| compound | space group | method | result |
|---|---|---|---|
| PtTa5 | Cmmm | GGA-PBEsol | density 17.84 g/cm³; mean distance to the nearest neighbour 2.780 Å; lattice constant a 4.584 Å; lattice constant b 13.46 Å; lattice constant c 3.318 Å; mean distance from the Ta site to its 12 nearest neighbours 2.943 Å |
| Mg2Si2GeO8 | C2 | r²SCAN | density 4.150 g/cm³; mean distance to the nearest neighbour 1.816 Å; lattice constant a 10.08 Å; lattice constant b 5.573 Å; lattice constant c 4.624 Å; β of the conventional cell 109.7 ° |
| Ru3RhAu4 | C222 | GGA-PBEsol | density 16.47 g/cm³; mean distance to the nearest neighbour 2.750 Å; lattice constant a 5.525 Å; lattice constant b 7.884 Å; lattice constant c 5.529 Å; mean distance from Rh to its 12 nearest neighbours 2.775 Å |
| Ga4SeSTe4 | P1 | r²SCAN | density 5.007 g/cm³; mean distance to the nearest neighbour 2.436 Å; lattice constant a 7.048 Å; lattice constant b 7.097 Å; lattice constant c 7.962 Å; mean distance from Se to its 2 nearest neighbours 2.352 Å |